First-principles data

* wurtzite gallium mononitride (P6₃mc, #186), Ge–Ca complex (Ge_Ga–Ca_Ga), charge +1, spin 1/2, about C1 symmetry, nucleus: Ga with 4 N at 1.92 to 1.96 Å, 1.96 Å from the atom with the most spin, the lower in isotropic coupling's size of 2 such: r2SCAN on HSE06 geometries (remark: the isotropic part lacks core polarization; in a test radical the isotropic part was over 25% off the all-electron value) isotropic hyperfine parameter a(⁶⁹Ga) -92.2 MHz, anisotropic part (A∥ − a_iso)/2 of the ⁶⁹Ga hyperfine interaction 2.22 MHz